Computed values

crystal	symmetry	theory	result
KInZrBr$_{6}$	R3	r²SCAN+rVV10 with independent particles and HSE06's gap, at 589 nm	birefringence Δn at 589 nm for a photon energy below the direct gap 0.073; real part of the refractive index at 589 nm (provided the direct gap exceeds the photon energy) 2.20
PdZr2Se2S2	Pm	vdW-DF3-opt2	enthalpy of formation -1.28 eV atom⁻¹
MgAl2Te2Se2	R-3m	r²SCAN+rVV10	density 4.20 g cm⁻³; ΔE vs. competing phases -9 meV/atom; cohesive energy E$_{c}$ 3.75 eV atom⁻¹
BaMg$_{4}$Hg$_{5}$	P4/mmm	r²SCAN+rVV10	magnetic moment per atom 0.00 μ_B/atom